According to r2SCAN+rVV10, tetragonal CuLiMgSe4Si (I-4) (remark: with most of the surface rearranged) has a mean surface energy of the equilibrium morphology of 0.60 J/m², a fraction of the Wulff shape covered by the predominant {hkl} family of 34 %, a flatness of the Wulff polyhedron of 1.24, an elongation of the equilibrium morphology of 1, an equilibrium morphology sphericity of 0.94 and a nanoparticle formation energy (size 5 nm) of -0.761 eV/atom.

According to r2SCAN+U, La14Zn10O31 (Pm) has a formation energy per atom of -2.95 eV/atom.

At the r2SCAN level, monoclinic K2O3Zr (C2/m) shows a B_0 of 85 GPa.

At the r2SCAN level, rhombohedral C8Sc3V6 (R-3) shows a B_0 of 202 GPa.

According to r2SCAN+rVV10, rhombohedral Bi2C6Ga2Hf7HgTa2 (R-3m) has a volume of 16.5 Å3/atom.

According to r2SCAN, rhombohedral N8RbTa2Zr5 (R-3m) has a formation energy per atom of -1.57 eV/atom.

At the r2SCAN level, the (011) surface of SrZn2 (Imma) shows an electron work function of 2.35 eV.

At the r2SCAN level, tetragonal Nb2O3V (P4/mmm) shows a maximum magnetic moment on an individual atom of 1.30 μB, a net magnetization of 0.00 T, an absolute DOS spin polarization at E_F of 0.00 % and an energy of the lowest non-ferromagnetic order relative to the ferromagnetic state of -4 meV per magnetic atom.

According to G₀W₀@r2SCAN (with r2SCAN's spin-orbit coupling added), orthorhombic BaHfO6W2 (Amm2) has a computed E_g^dir (G0W0+SOC) of 2.09 eV and a computed E_g,dir − E_g (G0W0+SOC) of 0.00 eV.

According to r2SCAN+rVV10, hexagonal La3NaTe4 (P6_3/mmc) has a mass per unit volume of 5.74 g/cm³, an energy above the convex hull of competing phases of 26 meV/atom, an atomisation energy per atom of 4.70 eV/atom and a Fermi-level density of states of 0.45 per eV per atom.

At the r2SCAN level, orthorhombic Be2SiTa3 (Pnma) shows a volume of 13.7 Å3/atom.

At the HSE06 level, CuAlSi2As4 (Pmn21) shows a computed bandgap of 0.72 eV.

At the r2SCAN level, rhombohedral AgIrO2 (R-3m) shows a mass per unit volume of 10.37 g/cm³, an energy above the convex hull of competing phases of 220 meV/atom and an atomisation energy per atom of 4.41 eV/atom.

At the HSE06 level, rhombohedral AlGa3O8Zn2 (R-3m) shows a computed smallest direct band-gap energy E_g,dir of 4.84 eV and a computed band gap in the presence of spin-orbit coupling of 4.70 eV.

According to r2SCAN+rVV10, tetragonal Cl5Cs3Mg (I4/mcm) has a volume of 33.8 Å3/atom.

At the r2SCAN+rVV10 level, BaSr2In4Se5 (P-3m1) shows a mass per unit volume of 5.36 g/cm³ and an atomisation energy per atom of 3.88 eV/atom.

According to HSE06+D3, tetragonal OPb (P4/ncc) has a formation energy per atom of -1.00 eV/atom. In experiments on OPb (red, P4/nmm), the formation enthalpy is -218.99 kJ/mol (298 K).

At the r2SCAN level, tetragonal B15Cu15InLiS32 (P-4) (remark: no self-trapped carrier was found) shows an E_ST (hole) of 0.00 eV.

At the r2SCAN level, tetragonal Mo4Ta (I4/m) shows a mass per unit volume of 11.69 g/cm³, an energy above the convex hull of competing phases of 6 meV/atom, an atomisation energy per atom of 6.20 eV/atom and a Fermi-level density of states of 0.43 per eV per atom.

According to r2SCAN, monoclinic Ca8Cu2O9 (C2/m) has a mass per unit volume of 3.78 g/cm³, an energy above the convex hull of competing phases of 53 meV/atom and an atomisation energy per atom of 5.37 eV/atom.

At the r2SCAN+rVV10 level, alpha-OSn shows a shear modulus of 30 GPa and a Young's modulus of 74 GPa.

At the r2SCAN level, Ti3CrC4 (I4/mmm) shows a maximum magnetic moment on an individual atom of 1.75 μB, a net magnetization of 0.00 T, an absolute DOS spin polarization at E_F of 0.00 % and an energy of the lowest non-ferromagnetic order relative to the ferromagnetic state of -74.4 meV per magnetic atom.

At the r2SCAN level, monoclinic BaGeN2 (C2/c) shows a total magnetic moment per atom of 0.00 Bohr magnetons per atom.

According to r2SCAN+rVV10, monoclinic Bi6Cl2Cs2O3S6 (C2/m) has a mass per unit volume of 6.46 g/cm³, an energy above the convex hull of competing phases of 39 meV/atom and an atomisation energy per atom of 3.52 eV/atom.